With LAK, we obtain for BaMgBiH [P3m1, #156] a theoretical bandgap of 1.6 eV.

With HSE06, we obtain for Ti3IrGa5 [P-62m, #189] (on the lattice of Zr3IrGa5) a theoretical bandgap of 0.0 eV.

Calculations on La2Ag3AuSi4 [C222, #21] (at 3 GPa) with HSE12 yield a theoretical bandgap of 0.0 eV.

With HSE06, we obtain for Pb3Zr2SnO9 [P3m1, #156] a theoretical bandgap of 4.2 eV.